r2SCAN ΔSCF on r2SCAN+rVV10 geometries run on hydroxylated anatase TiO2(001), with 4.7 terminal OH per nm², surface Ti atom (bonded to 5 O, and to F of the adsorbate; 1.6 Å below the adsorbate-free surface's top heavy atom; one of 2 alike) beside intact adsorbed ClF3, coverage 0.78 per nm² (remark: its lab check passed, but had no case like this; the real surface's full reconstruction is left out; partly dissociated, with a bond stretched by over 18%; its calibration, in a metal, may not carry over; less sure for a transition metal in a compound) finished: core-level Ti 2p3/2 binding energy (from the vacuum level of the adsorbate-free surface, calibrated to one measured line) = 463.62 eV
PBEsol ΔSCF on r2SCAN+rVV10 geometries run on bare TiN(100), surface Ti atom (bonded to 5 N, and to N of the adsorbate; 0.2 Å above the adsorbate-free surface's top heavy atom) beside the adsorbed product of the step Zr(NMe2)4 → Zr(NMe2)3* + NMe2*, coverage 0.86 per nm² (remark: its lab check passed, but had no case like this; the program warned about the relaxation's electronic state; its calibration, in a metal, may not carry over; the product may have lower forms) finished: core-level Ti 2p3/2 binding energy (from the Fermi level, calibrated to one measured line) = 455.16 eV